formula	case	method	remark	formation energy [eV]
NaCl-type InP	neutral missing In atom (VIn), supercell size: 32 atoms, chemical potential limit: In-rich	DFT-PBEsol	doubtful	2.02